{"formula": "NaBeAs", "sg": "P63/mmc", "xc": "HSE06, on the structure from r2SCAN", "optical dielectric constant ε_∞ calculated with HSE06": 7.07}
{"formula": "ScNaS₂", "sg": "R3̄m", "xc": "HSE06, on the structure from r2SCAN+rVV10", "optical dielectric constant ε_∞ calculated with HSE06": 5.15}
{"formula": "Li2SrMgF6", "sg": "P1", "xc": "HSE06, on the structure from HSE06", "optical dielectric constant ε_∞ calculated with HSE06": 1.89}
{"formula": "Al₅Na₃P₆", "sg": "P31m", "xc": "HSE06, on the structure from r2SCAN+rVV10", "optical dielectric constant ε_∞ calculated with HSE06": 6.50}
{"formula": "HT-CuCN", "sg": "R3m", "xc": "HSE06, on the structure from r2SCAN", "optical dielectric constant ε_∞ calculated with HSE06": 3.28}
{"formula": "monoclinic Cu₂SiS₃", "xc": "HSE06, on the structure from r2SCAN+rVV10", "optical dielectric constant ε_∞ calculated with HSE06": 6.73}
{"formula": "Be₂CaN₂", "sg": "P3̄m1", "xc": "HSE06, on the structure from HSE06", "optical dielectric constant ε_∞ calculated with HSE06": 4.94}
{"formula": "PdBe₂S₃", "sg": "P4₂/mmc", "xc": "HSE06, on the structure from HSEsol", "optical dielectric constant ε_∞ calculated with HSE06": 6.79}
{"formula": "Li₃BN₂", "sg": "C2/m", "xc": "HSE06, on the structure from r2SCAN", "optical dielectric constant ε_∞ calculated with HSE06": 3.57}
{"formula": "CuAgB₂S₄", "sg": "I4̄", "xc": "HSE06, on the structure from HSEsol", "optical dielectric constant ε_∞ calculated with HSE06": 6.77}
{"formula": "CuBS₂", "sg": "I4̄2d", "xc": "HSE06, on the structure from r2SCANh", "optical dielectric constant ε_∞ calculated with HSE06": 6.87}
{"formula": "B₂CS", "sg": "Pna2₁", "xc": "HSE06, on the structure from r2SCAN", "optical dielectric constant ε_∞ calculated with HSE06": 7.12}